First-principles data

compound & space group & system & functional & polycrystalline transverse sound velocity [km/s] & θD from the mean sound velocity [K] \\
\hline
Co2Si3Ge & Pn-3m, cubic & - & PET-OMAD-S (machine-learned potential) & 3.449 & 489.4 \\
AlB4P4Sb & I-4, tetragonal & - & r2SCAN & 5.551 & 748.3 \\
PbNb2O6 & C2/m, monoclinic & - & PBEsol & 2.670 & 362.6 \\
Ca2RuPt3 & R-3m, rhombohedral & - & r2SCAN & 2.382 & 300.8 \\
WRu3 & Pmmn, orthorhombic & - & PBEsol & 3.535 & 487.4 \\
RuC2 & Immm, orthorhombic & - & PBEsol & 4.728 & 753.8 \\
Ga2PSb & C2/m, monoclinic & - & PBEsol & 1.950 & 242.0 \\
TaV3O10 & P1, triclinic & - & PBEsol & 3.465 & 520.6 \\
Sc2MnCo2Sn & P-3m1, trigonal & - & PBEsol & 2.824 & 379.0 \\
CsRb3Pb4I12 & Pm, monoclinic & - & MACE-MPA-0 (machine-learned potential) & 0.971 & 89.56 \\
Zn6S3TeSe2 & C2, monoclinic & - & PET-OMat-S (machine-learned potential) & 2.473 & 289.7 \\
LaVO4 & I41/a, tetragonal & initial structure: C2/c & r2SCAN & 3.035 & 426.5 \\
BeAlSiPN2 & Cc, monoclinic & - & PET-OMat-S+D3(BJ) (machine-learned potential) & 5.783 & 852.5 \\
CaBiAsO6 & P312, trigonal & - & MACE-MPA-0 (machine-learned potential) & 2.888 & 402.1 \\
Al3SnCu2 & Fmm2, orthorhombic & - & PET-OMat-S (machine-learned potential) & 2.228 & 293.1 \\
IrPt2Ag & Pmmm & - & vdW-DF-cx & 2.081 & 280.6 \\
SrZnPd4 & Cmmm, orthorhombic & - & HSE06 & 2.191 & 276.1 \\
CrAu2Pd & P4/mmm, tetragonal & - & HSE06 & 1.858 & 244.7 \\
Na3LiZn2Ge2Se8 & P1 & - & PBEsol & 1.510 & 170.8 \\
ScTiInAl & I4/mmm, tetragonal & - & HSE06 & 3.403 & 416.9 \\
Li3Nb3Fe2OsSn3 & Imm2, orthorhombic & - & MACE-MPA-0 (machine-learned potential) & 2.946 & 398.5 \\
Ba2CN2BrCl & Cm, monoclinic & - & SG4 & 1.662 & 190.3 \\
SrCaSn2O6 & Amm2 & - & rigid-ion Morse (force field) & 3.537 & 501.6 \\
Sr6N2BiSb & Fm-3m, cubic & - & PET-OMAD-S (machine-learned potential) & 2.850 & 310.0 \\